formula; symmetry; method; formation energy [eV/atom]
LiMn3; Fm-3m; r²SCAN; 0.08